Simulation summary

Calculations on the I_i defect in Rh in #225 (I2 partial pressure of 1 bar, provided no compound precipitates) with r²SCAN+rVV10 on rescaled r²SCAN geometries (remark: not checked against measurements; the small cell strains the interstitial, raising its energy) yield a log₁₀ solubility of I (I/host atomic ratio) at 100 °C of -119.4, a log₁₀ solubility of I (I/host atomic ratio) at 400 °C of -68.1 and a log₁₀ solubility of I (I/host atomic ratio) at 800 °C of -44.3.
With r²SCAN, we obtain for interstitial I in W in Im-3m (under 1 bar each of HI and H2, if no compound forms) (remark: not checked against measurements; the small cell strains the interstitial, raising its energy) a log₁₀ solubility of I (I/host atomic ratio) at 100 °C of -205.5, a log₁₀ solubility of I (I/host atomic ratio) at 400 °C of -116.1 and a log₁₀ solubility of I (I/host atomic ratio) at 800 °C of -74.6.